Calculated properties

PW91 run on Ge2IrPd2PtSi2 in Pm, monoclinic finished: ΔH_f = -0.5 eV/atom
rVV10 run on Te4TiV in P2/m, monoclinic finished: ΔH_f = -0.4 eV/atom